DFT results

[DFT (r2SCAN)] PdCuSn (I4/mmm), neutral Cu-on-Sn antisite, 30-atom cell, from the pure elements: formation energy E_f = 1.19 eV
[DFT (LDA)] Ba2TiNbO6 (Fm-3m), neutral Ti interstitial, 40-atom cell, from the pure elements (remark: doubtful: it includes the strain energy of another functional's geometry): formation energy E_f = 4.30 eV
[DFT (r2SCAN)] Ag2O2Pd (C2/m), neutral missing O atom (VO), 35-atom simulation cell, with respect to the elemental phases: formation energy E_f = 1.71 eV
[r²SCAN+D4] Ba2Ca2As2O (I4/mmm), neutral Ca-on-Ba antisite, 35-atom cell, from the pure elements (remark: doubtful: it includes the strain energy of another functional's geometry): formation energy E_f = 0.28 eV